Within DFT (PBE), Ba$_2$ZrSnO$_6$ (Fm$\bar{3}$m, #225) is found to have a formation enthalpy of -2.76 eV atom⁻¹.
Within r²SCAN0, In$_5$Al$_2$GaTe$_8$ (C2, #5) is found to have a computed band gap E$_g$ of 1.55 eV.
The (100) facet of CdHg$_4$S$_5$ (Imm2, #44) (8.3 Å film) was studied in DFT (r2SCAN), where its surface formation energy equals 0.26 J/m².
Within PBE+D3(BJ), SrCa2F6 (I4/mmm) is found to have a computed minimum direct energy gap of 7.295 eV.
Within DFT (PBEsol), Pt2PdNiSi4 (Pm) is found to have a density of states N(E) averaged over approximately E$_F$ ± 0.4 eV of 0.292 states/eV per atom.
The (111) facet of vacancy-ordered double perovskite Cs$_2$SnCl$_6$ (6.0 Å film) was studied in DFT (PBEsol), where its electron affinity (EA) equals 3.87 eV.
Si (R-3m) (under +1% of biaxial strain in the (111) plane) was studied in DFT (PBEsol), where its cell length a equals 3.879 Å and its lattice parameter c equals 9.376 Å.
Within hybrid DFT (HSE06), Sc$_4$MgZnO$_8$ (F$\bar{4}$3m, #216) (remark: doubtful: it includes the strain energy of another functional's geometry) is found to have a ΔH$_{mix}$ relative to Sc$_2$ZnO$_4$ (Fd$\bar{3}$m) and Sc$_2$MgO$_4$ (Fd$\bar{3}$m) of -0.752 meV per atom.
Sr2Ag2AsPb (P-6m2) was studied in PBE+D3(BJ), where its formation enthalpy equals -0.50 eV atom⁻¹.
The (110) surface of TiCrN2 (P4/mmm) (4.2 Å film) was studied in DFT (PBEsol), where its avg. NN distance r$_{NN}$ equals 1.971 Å, its film thickness t from the outermost nuclear positions equals 2.282 Å and its separation of the closest pair of atoms equals 1.953 Å.
Within PBEsol+D3, an isolated sheet of brucite (MgH$_2$O$_2$) (3 layers) is found to have an energy of cleavage of 1.13 J/m².
The (100) facet of marcasite-type CuSe$_2$ (9.9 Å film) was studied in PET-OMat-S (machine-learned potential), where its surface formation energy equals 0.39 J/m².
The (11$\bar{2}$0) facet of CoCu (P$\bar{6}$m2, #187) (6.1 Å film) was studied in DFT (PBEsol), where its surface formation energy equals 2.33 J/m².
The point defect Cl$_{N}$ in rock-salt TiN (1 in 16) was studied in LAK (remark: doubtful: the k-mesh, or the interpolation on it, may be too coarse), where its density of states N(E) averaged over approximately E$_F$ ± 0.4 eV equals 0.385 states/eV per atom.
Within DFT (PBE), the point defect Si$_{Al}$ in Ga$_3$AlAs$_4$ (P3m1, #156) (1 in 4) (remark: doubtful) is found to have a net spin magnetic moment per cell of 0.210 μ_B and a highest spin moment of any atom of 0.022 μ_B.
As measured, CsCl (Pm-3m) has an ionisation energy of 7.71 eV (photoelectric threshold). Within DFT (PBEsol), the (001) facet of rock-salt CsCl (3.4 Å film) is found to have a valence band maximum below the vacuum level of 5.69 eV.